Crystal; Symmetry; System; Functional; Remark; Result
YAl; Cmcm; randomly placed Al atoms on Y sites, 6.2 per 100 lattice sites, or 12% of the Y sites, atoms at rest, averaged over directions; r2SCAN + Kubo-Greenwood on PBEsol geometries; "even the perfect host changes shape in PBEsol, so it may not keep this structure; the lattice partly rebuilt itself on relaxing; a cell changed shape, which a film might not allow"; "ρ_res 145 uOhm cm; ratio of residual resistivity ρ0 to defect content 23 μΩ cm per % of sites"
Al; Fm-3m; randomly placed Sb atoms on Al sites, 2.9 per 100 lattice sites, atoms at rest, averaged over directions; LDA + Kubo-Greenwood on PBEsol geometries; -; "ρ_res 2.6 uOhm cm; ratio of residual resistivity ρ0 to defect content 0.90 μΩ cm per % of sites"
NiAl; Pm-3m; randomly placed Cu atoms on Ni sites, 25.0 per 100 lattice sites, or 50% of the Ni sites, atoms at rest, averaged over directions; r2SCAN + Kubo-Greenwood on PBEsol geometries; -; "ρ_res 7.6 uOhm cm; ratio of residual resistivity ρ0 to defect content 0.30 μΩ cm per % of sites"
titanium disilicide; #70; Ni randomly substituted for Ti, mean over directions with stationary atoms, defect-to-lattice-site ratio 2.9:100, or 9% of the titanium positions; LDA + Kubo-Greenwood on PBEsol geometries; -; "ρ_res 114 uOhm cm; ratio of residual resistivity ρ0 to defect content 40 μΩ cm per % of sites"
Ru48W12N40 (amorphous); -; melt-and-quench structure, atoms held fixed; PBEsol + Kubo-Greenwood; "the same calculation in r2SCAN missed its lab check on glasses; a learned potential made the glass"; electrical resistivity in the T → 0 limit 194 uOhm cm
Ni3Si (amorphous); -; melt-quench structure, FM start, frozen ions, spin-up and spin-down conductivities added; LDA + Kubo-Greenwood on PBEsol geometries; "the same calculation in PBEsol missed its lab check on glasses; spin mixing could raise it; one sample is partly crystalline; a learned potential made the glass"; electrical resistivity in the T → 0 limit 88.1 uOhm cm
nickel monosilicide; #62; Sb randomly substituted for Si, mean over directions with stationary atoms, defect-to-lattice-site ratio 3.1:100, or 6% of the silicon positions; PBEsol + Kubo-Greenwood; "over 15% unsure, as the sampled cells differ; the extrapolation to zero broadening is over 20% unsure"; "ρ_res 7.5 uOhm cm; ratio of residual resistivity ρ0 to defect content 2.4 μΩ cm per % of sites"
copper dialuminide; #140; Ti randomly substituted for Al, mean over directions with stationary atoms, defect-to-lattice-site ratio 6.2:100, or 9% of the aluminum positions; LDA + Kubo-Greenwood on PBEsol geometries; -; "ρ_res 63.6 uOhm cm; ratio of residual resistivity ρ0 to defect content 10 μΩ cm per % of sites"